When tetragonal Cu2HPd2 (P4/mmm, tetragonal) is calculated with r²SCAN+rVV10 (remark: with most of the surface rearranged), the A({001})/A_total from the Wulff construction is 0.9 %.